Relaxed structures from a DFT study of Cu on Zn's site at the perfect screw dislocation in ZnSe (F-43m)

They can include metastable forms and reference structures, such as a clean host or a free molecule. Learned potentials proposed many of the starting structures, and made any amorphous part.

The host after the guest has left (288 Se and 288 Zn atoms), relaxed in r2SCAN:
576
Lattice="21.2817 -19.6264 2.0022 20.5827 19.6264 -2.0039 0 0 16.0278" pbc="T T T"
Zn 30.061 10.234 -0.951
Se 13.794 9.338 -0.809
Zn 13.81 6.884 -0.69
Se 27.727 9.468 -0.737
Se 16.107 12.607 -0.651
Se 20.761 9.393 -0.558
Zn 16.11 10.157 -0.647
Zn 23.068 10.238 -0.584
Zn 25.378 13.525 -0.619
Se 18.462 6.092 -0.517
Se 25.416 6.187 -0.536
Zn 20.765 6.941 -0.483
Se 23.067 12.691 -0.538
Zn 18.412 13.446 -0.536
Zn 25.42 3.744 -0.357
Se 18.394 15.896 -0.401
Zn 20.689 16.746 -0.359
Se 23.139 2.876 -0.27
Zn 18.485 3.639 -0.333
Se 20.609 19.194 -0.093
Se 20.957 -0.432 0.066
Se 27.824 -0.377 0.148
Zn 16.348 0.345 0.063
Zn 23.232 0.436 0.061
Se 14.087 -0.512 0.163
Zn 21.038 -2.88 0.332
Se 5.664 2.921 0.314
Se 25.709 -3.644 0.432
Zn 35.917 3.584 0.445
Zn 14.11 -2.932 0.544
Zn 28.038 -2.854 0.541
Zn 7.934 3.798 0.59
Se 33.615 2.726 0.655
Se 7.967 6.226 0.719
Se 30.404 -6.938 0.81
Zn 11.807 -6.17 0.915
Se 11.804 -3.733 0.941
Zn 31.247 6.939 0.912
Se 32.737 -3.736 1.04
Se 10.299 9.393 0.96
Se 31.231 9.393 1.016
Zn 32.741 -6.172 1.065
Zn 10.314 6.938 1.063
Se 9.471 -6.937 1.167
Zn 12.63 10.17 1.167
Se 12.681 2.725 1.32
Se 14.972 6.049 1.347
Se 28.9 6.225 1.254
Zn 26.555 10.276 1.287
Zn 14.938 13.419 1.342
Zn 7.106 -2.854 1.434
Zn 35.043 -2.933 1.435
Zn 28.867 3.798 1.382
Se 17.279 9.345 1.372
Se 24.244 9.441 1.413
Zn 19.586 10.189 1.442
Se 26.558 12.728 1.36
Se 4.778 -3.644 1.544
Zn 14.984 3.582 1.53
Se 21.942 6.14 1.531
Zn 17.281 6.89 1.465
Zn 24.242 6.991 1.469
Se 19.584 12.643 1.466
Zn 21.889 13.486 1.478
Se 21.868 15.94 1.624
Se 19.675 2.831 1.702
Se 26.597 2.921 1.659
Zn 21.963 3.692 1.712
Se 35.021 -0.513 1.818
Se 6.894 -0.377 1.823
Zn 37.281 0.344 1.914
Zn 2.301 0.436 1.914
Zn 19.792 0.39 2.043
Se 17.519 -0.474 2.089
Se 24.398 -0.395 2.097
Zn 12.792 0.287 2.071
Zn 26.654 0.499 2.102
Se 20.025 -16.795 2.276
Zn 22.313 -15.935 2.265
Zn 8.998 0.633 2.252
Zn 4.489 3.744 2.331
Se 22.291 -13.486 2.447
Se 22.217 -3.686 2.356
Zn 17.57 -2.919 2.369
Zn 24.519 -2.847 2.402
Se 37.126 2.779 2.395
Zn 17.632 -12.736 2.514
Zn 24.591 -12.636 2.509
Zn 19.935 -9.437 2.538
Se 19.933 -6.983 2.514
Zn 22.238 -6.14 2.502
Se 15.279 -3.763 2.539
Se 15.322 -13.576 2.633
Se 17.628 -10.28 2.608
Se 24.593 -10.185 2.566
Se 26.908 -6.898 2.618
Zn 15.287 -6.206 2.64
Se 29.243 -3.631 2.604
Se 9.145 3.007 2.618
Zn 26.905 -9.35 2.691
Zn 12.979 -9.454 2.814
Zn 29.237 -6.094 2.774
Se 31.72 -0.456 2.76
Zn 32.46 3.627 2.755
Se 12.972 -7.007 2.888
Se 32.414 6.087 2.868
Zn 10.654 -2.852 2.973
Zn 31.588 -2.855 3.015
Se 33.905 -7.009 3.098
Se 11.481 6.087 3.114
Zn 30.061 10.234 3.056
Zn 8.305 -6.094 3.209
Se 10.783 -0.453 3.23
Zn 11.528 3.628 3.227
Se 13.794 9.338 3.198
Zn 13.81 6.883 3.317
Zn 27.72 7.024 3.278
Se 27.727 9.467 3.27
Se 36.212 -3.764 3.447
Se 8.31 -3.631 3.379
Se 30.077 3.005 3.361
Se 20.761 9.393 3.449
Zn 16.11 10.156 3.36
Zn 23.068 10.238 3.423
Se 16.108 12.606 3.356
Zn 25.378 13.525 3.388
Se 18.462 6.092 3.49
Se 25.416 6.187 3.471
Zn 20.765 6.941 3.524
Se 23.067 12.691 3.469
Zn 18.412 13.446 3.471
Zn 38.503 -2.918 3.615
Zn 3.587 -2.847 3.581
Se 16.193 2.779 3.588
Zn 25.421 3.744 3.65
Se 18.394 15.896 3.606
Zn 20.689 16.746 3.648
Zn 29.931 0.631 3.728
Se 23.14 2.876 3.737
Zn 18.485 3.639 3.674
Se 38.452 -0.473 3.895
Se 3.466 -0.395 3.885
Zn 33.727 0.287 3.917
Zn 40.725 0.39 3.939
Zn 5.722 0.499 3.877
Se 20.609 19.194 3.914
Se 20.958 -0.432 4.073
Zn 16.348 0.345 4.069
Zn 23.232 0.436 4.067
Se 23.489 -16.75 4.247
Se 14.087 -0.512 4.17
Se 27.825 -0.378 4.156
Zn 18.835 -15.987 4.312
Zn 21.038 -2.88 4.339
Se 5.664 2.921 4.321
Se 18.743 -3.73 4.382
Se 25.71 -3.644 4.439
Se 18.812 -13.535 4.497
Se 25.766 -13.44 4.513
Zn 21.114 -12.686 4.461
Se 21.111 -10.233 4.537
Se 23.416 -6.935 4.518
Zn 18.761 -6.18 4.516
Zn 28.039 -2.854 4.548
Zn 35.918 3.583 4.452
Zn 16.46 -9.47 4.627
Zn 23.418 -9.389 4.562
Se 16.456 -7.019 4.633
Zn 25.728 -6.102 4.598
Zn 14.11 -2.932 4.551
Zn 7.934 3.798 4.597
Zn 14.159 -12.742 4.67
Zn 28.069 -12.602 4.705
Se 28.076 -10.159 4.715
Se 33.615 2.726 4.663
Se 7.967 6.226 4.726
Se 14.143 -10.287 4.79
Se 30.404 -6.938 4.816
Zn 30.411 -9.392 4.929
Zn 11.807 -6.17 4.922
Se 11.804 -3.733 4.948
Zn 31.247 6.938 4.919
Se 32.737 -3.735 5.047
Se 10.299 9.393 4.967
Se 31.231 9.393 5.023
Zn 32.74 -6.172 5.071
Zn 10.314 6.938 5.07
Se 9.471 -6.938 5.174
Zn 12.63 10.171 5.174
Se 12.681 2.725 5.327
Se 28.9 6.225 5.261
Zn 26.555 10.276 5.294
Zn 14.938 13.42 5.349
Zn 7.106 -2.854 5.441
Zn 35.043 -2.932 5.442
Zn 28.867 3.797 5.389
Se 14.972 6.049 5.354
Se 17.279 9.345 5.379
Se 24.244 9.441 5.42
Zn 19.586 10.189 5.449
Se 26.558 12.728 5.367
Zn 14.984 3.582 5.537
Se 21.942 6.14 5.538
Zn 17.281 6.89 5.472
Zn 24.242 6.991 5.475
Se 19.584 12.643 5.473
Zn 21.889 13.486 5.485
Se 4.778 -3.644 5.551
Se 21.868 15.94 5.631
Se 19.675 2.831 5.709
Se 26.597 2.921 5.666
Zn 21.963 3.692 5.719
Se 35.02 -0.513 5.825
Se 6.894 -0.377 5.83
Zn 37.281 0.345 5.921
Zn 2.301 0.436 5.921
Zn 19.792 0.39 6.05
Se 17.518 -0.474 6.096
Se 24.398 -0.395 6.103
Zn 12.792 0.287 6.078
Zn 26.654 0.499 6.11
Se 20.025 -16.795 6.283
Zn 22.313 -15.935 6.272
Zn 8.998 0.633 6.259
Zn 4.489 3.744 6.338
Se 22.217 -3.686 6.363
Zn 17.57 -2.919 6.376
Zn 24.519 -2.847 6.409
Se 37.126 2.779 6.402
Se 22.291 -13.486 6.454
Zn 17.632 -12.736 6.521
Zn 24.591 -12.636 6.516
Zn 19.935 -9.437 6.545
Se 19.933 -6.983 6.521
Zn 22.238 -6.14 6.509
Se 15.279 -3.763 6.546
Se 15.322 -13.577 6.64
Se 17.628 -10.281 6.615
Se 24.593 -10.185 6.572
Se 26.908 -6.898 6.625
Zn 15.287 -6.206 6.647
Se 29.242 -3.631 6.611
Se 9.145 3.007 6.625
Zn 26.905 -9.35 6.698
Zn 12.979 -9.454 6.821
Zn 29.237 -6.094 6.781
Se 31.717 -0.455 6.766
Zn 32.461 3.628 6.761
Se 12.972 -7.007 6.895
Se 32.414 6.087 6.875
Zn 10.654 -2.852 6.98
Zn 31.587 -2.854 7.021
Se 33.904 -7.008 7.105
Se 11.481 6.087 7.121
Zn 30.061 10.234 7.063
Zn 8.305 -6.094 7.216
Se 10.783 -0.453 7.237
Zn 11.528 3.628 7.234
Se 13.794 9.338 7.205
Zn 13.81 6.884 7.324
Zn 27.72 7.024 7.285
Se 27.727 9.467 7.276
Se 8.31 -3.631 7.386
Se 30.077 3.006 7.368
Zn 16.11 10.156 7.367
Zn 23.068 10.238 7.43
Se 16.107 12.606 7.363
Zn 25.378 13.525 7.395
Se 36.211 -3.764 7.454
Se 18.462 6.092 7.497
Se 25.416 6.187 7.478
Zn 20.765 6.941 7.531
Se 20.761 9.393 7.456
Se 23.067 12.691 7.476
Zn 18.412 13.446 7.478
Zn 38.503 -2.918 7.622
Zn 3.587 -2.847 7.588
Se 16.193 2.779 7.595
Se 18.394 15.896 7.613
Zn 29.93 0.633 7.735
Se 23.139 2.876 7.743
Zn 18.485 3.639 7.681
Zn 25.421 3.744 7.657
Zn 20.689 16.746 7.655
Se 38.451 -0.473 7.902
Se 3.466 -0.395 7.892
Zn 33.725 0.288 7.924
Zn 40.725 0.39 7.946
Zn 5.722 0.499 7.883
Se 20.609 19.194 7.921
Se 20.957 -0.432 8.08
Zn 16.348 0.345 8.076
Zn 23.232 0.436 8.074
Se 14.087 -0.512 8.177
Se 27.825 -0.378 8.164
Se 23.489 -16.75 8.254
Zn 18.836 -15.987 8.319
Zn 21.038 -2.88 8.346
Se 5.664 2.921 8.328
Se 18.743 -3.73 8.389
Se 25.71 -3.644 8.446
Se 18.812 -13.535 8.504
Se 25.766 -13.44 8.52
Zn 21.115 -12.686 8.468
Se 21.111 -10.233 8.544
Se 23.417 -6.935 8.525
Zn 18.761 -6.18 8.523
Zn 35.917 3.583 8.459
Zn 16.46 -9.469 8.634
Zn 23.418 -9.389 8.569
Se 16.456 -7.019 8.64
Zn 25.728 -6.102 8.605
Zn 14.11 -2.932 8.558
Zn 28.038 -2.854 8.555
Zn 7.934 3.798 8.604
Zn 14.159 -12.742 8.676
Zn 28.069 -12.602 8.712
Se 28.076 -10.159 8.722
Se 33.614 2.726 8.669
Se 7.967 6.226 8.733
Se 14.143 -10.287 8.797
Se 30.403 -6.938 8.823
Zn 30.411 -9.392 8.936
Zn 11.807 -6.17 8.928
Zn 31.247 6.939 8.925
Se 11.803 -3.733 8.955
Se 10.299 9.393 8.974
Se 31.231 9.393 9.03
Zn 32.74 -6.171 9.078
Se 32.736 -3.734 9.053
Zn 10.314 6.938 9.077
Se 9.471 -6.938 9.181
Zn 12.629 10.172 9.181
Se 12.681 2.725 9.334
Se 28.899 6.225 9.268
Zn 26.555 10.276 9.3
Zn 7.106 -2.854 9.448
Zn 35.042 -2.932 9.449
Zn 28.866 3.798 9.396
Se 14.972 6.049 9.361
Se 17.279 9.345 9.386
Se 24.244 9.441 9.426
Se 26.558 12.728 9.374
Zn 14.938 13.42 9.356
Zn 14.984 3.582 9.544
Se 21.942 6.141 9.545
Zn 17.281 6.89 9.479
Zn 24.242 6.991 9.482
Zn 19.586 10.189 9.456
Se 19.584 12.643 9.48
Zn 21.889 13.486 9.492
Se 4.778 -3.644 9.558
Se 21.868 15.94 9.637
Se 19.674 2.831 9.716
Se 26.596 2.921 9.673
Zn 21.963 3.692 9.726
Se 35.018 -0.512 9.832
Se 6.894 -0.377 9.837
Zn 37.28 0.345 9.928
Zn 2.301 0.436 9.928
Se 17.518 -0.474 10.102
Se 24.397 -0.396 10.11
Zn 12.792 0.287 10.085
Zn 19.792 0.39 10.056
Zn 26.652 0.499 10.117
Se 20.025 -16.795 10.29
Zn 22.313 -15.935 10.279
Zn 8.999 0.633 10.266
Zn 4.489 3.744 10.345
Se 22.217 -3.687 10.37
Zn 17.57 -2.919 10.383
Zn 24.519 -2.847 10.415
Se 37.126 2.78 10.409
Se 22.291 -13.486 10.461
Zn 17.632 -12.736 10.528
Zn 24.591 -12.636 10.523
Se 19.933 -6.983 10.528
Zn 22.238 -6.14 10.516
Se 15.322 -13.577 10.647
Se 17.628 -10.281 10.622
Se 24.593 -10.185 10.579
Zn 19.935 -9.437 10.551
Se 26.908 -6.898 10.632
Se 15.279 -3.763 10.553
Se 29.242 -3.631 10.618
Se 9.145 3.007 10.632
Zn 26.905 -9.35 10.705
Zn 15.287 -6.206 10.654
Zn 12.979 -9.454 10.828
Zn 29.237 -6.094 10.788
Se 31.717 -0.455 10.774
Zn 32.461 3.63 10.768
Se 12.971 -7.007 10.902
Se 32.414 6.088 10.882
Zn 10.654 -2.852 10.987
Zn 31.586 -2.855 11.028
Se 33.904 -7.007 11.111
Se 11.481 6.087 11.128
Zn 30.061 10.234 11.07
Zn 8.305 -6.094 11.223
Se 10.783 -0.453 11.244
Zn 11.528 3.628 11.241
Se 13.794 9.339 11.212
Zn 13.81 6.884 11.331
Zn 27.719 7.025 11.292
Se 27.726 9.468 11.283
Se 8.31 -3.631 11.393
Se 30.077 3.008 11.375
Zn 16.11 10.157 11.374
Zn 23.068 10.238 11.437
Se 16.107 12.607 11.37
Zn 25.378 13.525 11.402
Se 36.211 -3.764 11.461
Se 18.462 6.092 11.503
Se 25.416 6.187 11.485
Zn 20.765 6.941 11.538
Se 20.761 9.393 11.463
Se 23.067 12.691 11.483
Zn 18.412 13.446 11.485
Zn 38.503 -2.918 11.629
Zn 3.587 -2.847 11.595
Se 16.193 2.779 11.602
Se 18.394 15.896 11.619
Zn 29.928 0.634 11.739
Zn 18.485 3.639 11.688
Zn 25.42 3.744 11.663
Zn 20.689 16.746 11.661
Se 23.139 2.876 11.75
Se 38.451 -0.473 11.908
Se 3.466 -0.395 11.899
Zn 33.724 0.289 11.931
Zn 5.722 0.499 11.89
Se 20.608 19.194 11.927
Zn 40.724 0.39 11.953
Se 20.957 -0.432 12.086
Zn 16.348 0.345 12.083
Zn 23.231 0.436 12.081
Se 14.087 -0.512 12.184
Se 27.825 -0.378 12.171
Se 23.489 -16.75 12.261
Zn 18.836 -15.987 12.326
Se 5.664 2.921 12.335
Se 18.743 -3.73 12.396
Zn 21.038 -2.88 12.353
Se 18.812 -13.535 12.51
Se 25.766 -13.44 12.527
Zn 21.115 -12.686 12.475
Se 23.416 -6.935 12.532
Zn 18.761 -6.18 12.53
Se 25.709 -3.644 12.453
Zn 35.917 3.584 12.466
Se 21.111 -10.233 12.551
Zn 16.46 -9.469 12.641
Zn 23.418 -9.389 12.576
Se 16.456 -7.019 12.647
Zn 25.728 -6.102 12.612
Zn 14.11 -2.932 12.565
Zn 28.037 -2.855 12.562
Zn 7.934 3.798 12.611
Zn 14.16 -12.741 12.683
Zn 28.069 -12.602 12.719
Se 28.076 -10.159 12.729
Se 33.614 2.727 12.676
Se 7.967 6.226 12.74
Se 14.144 -10.287 12.804
Se 30.404 -6.938 12.83
Zn 30.411 -9.392 12.943
Zn 11.807 -6.17 12.935
Zn 31.247 6.939 12.933
Se 11.804 -3.733 12.962
Se 10.299 9.393 12.981
Se 31.231 9.393 13.037
Zn 32.74 -6.17 13.085
Se 32.736 -3.733 13.061
Zn 10.314 6.938 13.084
Se 9.471 -6.937 13.188
Zn 12.63 10.171 13.187
Se 12.681 2.725 13.341
Se 28.899 6.227 13.275
Zn 26.555 10.276 13.308
Zn 28.864 3.801 13.402
Se 14.972 6.049 13.368
Se 17.279 9.345 13.393
Se 24.244 9.441 13.434
Se 26.559 12.728 13.381
Zn 14.938 13.42 13.363
Zn 7.106 -2.854 13.455
Zn 35.042 -2.931 13.456
Zn 17.281 6.89 13.486
Zn 24.242 6.991 13.489
Zn 19.586 10.189 13.463
Se 19.584 12.643 13.487
Zn 21.889 13.486 13.499
Se 4.778 -3.644 13.565
Zn 14.984 3.582 13.551
Se 21.942 6.14 13.552
Se 21.868 15.94 13.644
Se 19.674 2.831 13.723
Se 26.596 2.921 13.68
Zn 21.963 3.692 13.733
Se 35.02 -0.512 13.837
Se 6.894 -0.377 13.844
Zn 37.282 0.345 13.935
Zn 2.301 0.436 13.935
Se 17.518 -0.474 14.11
Se 24.396 -0.396 14.117
Zn 12.792 0.287 14.092
Zn 19.792 0.39 14.064
Zn 26.651 0.499 14.123
Se 20.024 -16.795 14.297
Zn 22.313 -15.935 14.286
Zn 8.998 0.634 14.273
Se 22.216 -3.687 14.377
Zn 17.57 -2.919 14.39
Zn 24.519 -2.847 14.423
Se 37.126 2.78 14.415
Zn 4.489 3.744 14.352
Se 22.291 -13.486 14.468
Zn 17.632 -12.736 14.535
Zn 24.591 -12.636 14.53
Se 19.933 -6.983 14.535
Zn 22.238 -6.14 14.523
Se 17.628 -10.281 14.629
Se 24.593 -10.185 14.586
Zn 19.935 -9.437 14.558
Se 26.908 -6.898 14.639
Se 15.279 -3.763 14.56
Se 29.241 -3.632 14.625
Se 9.145 3.007 14.638
Se 15.322 -13.576 14.654
Zn 26.905 -9.351 14.712
Zn 15.287 -6.206 14.661
Zn 12.979 -9.454 14.835
Zn 29.237 -6.095 14.795
Se 31.717 -0.457 14.788
Zn 32.461 3.628 14.776
Se 12.972 -7.007 14.909
Se 32.414 6.087 14.889
Zn 10.654 -2.852 14.994
Zn 31.585 -2.857 15.037
Se 33.904 -7.008 15.118
Se 11.481 6.087 15.135
Zn 8.305 -6.094 15.23
Zn 11.528 3.628 15.248
Se 10.783 -0.453 15.251
Zn 27.72 7.024 15.3
Se 8.31 -3.631 15.4
Se 30.076 3.009 15.38
Se 36.212 -3.763 15.467
Zn 38.503 -2.918 15.636
Zn 3.587 -2.847 15.602
Se 16.193 2.779 15.609
Zn 29.928 0.637 15.747
Se 38.451 -0.473 15.916
Se 3.466 -0.395 15.906
Zn 33.73 0.288 15.937
Zn 5.722 0.499 15.897
Zn 40.725 0.39 15.96
Se 23.489 -16.75 16.268
Zn 18.836 -15.987 16.333
Se 18.743 -3.73 16.403
Se 18.812 -13.535 16.517
Se 25.766 -13.44 16.534
Zn 21.115 -12.686 16.482
Se 23.416 -6.935 16.538
Zn 18.761 -6.18 16.537
Se 21.111 -10.233 16.558
Zn 16.46 -9.469 16.648
Zn 23.418 -9.389 16.583
Zn 25.728 -6.102 16.619
Zn 14.159 -12.741 16.691
Zn 28.069 -12.602 16.726
Se 28.076 -10.159 16.736
Se 16.456 -7.019 16.654
Se 14.143 -10.287 16.811
Zn 30.411 -9.392 16.95
